Calculations on Al on Si's site near the interface of SiO2 on the polar faces of 4H-SiC (0.6 Å into the 4H-SiC from interface 1, the Si face, (0001), of 4H-SiC against SiO2, at a site bonded to 3 C + 1 O) with HSE06 (remark: one site in one model; shallow levels aren't counted) yield a stable charge with the Fermi level at the VBM of 4H-SiC of 0.00 e and a stable charge with the Fermi level at the CBM of 4H-SiC of -1 e.